We ran r2SCAN meta-GGA on Ni3Sn-type LaAl3 (space group P63/mmc) (remark: metallic, and in good metals electrons carry most of the heat) and found that its electronic contribution to the thermal conductivity at 300 K (Wiedemann–Franz law) is 29.00 W/(m·K), its Debye velocity v_D is 3.47 km/s, its longitudinal sound velocity along the fastest direction is 6.22 km/s, its minimum sound velocity over all directions is 2.42 km/s, its characteristic acoustic impedance of the polycrystalline material is 22.2 MRayl and its minimum lattice thermal conductivity at 300 K (Cahill model) is 0.76 W/(m·K).